Computed values

- BaO$_{6}$SrTiZr (space group F$\bar{4}$3m): GGA-PBE (remark: doubtful: it includes the strain energy of another functional's geometry) formation energy -3.19 eV per atom
- ordered Sc$_{0.5}$In$_{0.5}$N (space group R$\bar{3}$m): PET-OMAD-S+D3(BJ) (machine-learned potential) formation energy -1.06 eV per atom
- Ga$_{2}$N$_{7}$Sc$_{5}$ (space group C2/m): PET-OMAD-S (machine-learned potential) formation energy -1.52 eV per atom
- O$_{8}$Si$_{3}$Zr (space group P$\bar{4}$m2): GGA-PBEsol formation energy -2.90 eV per atom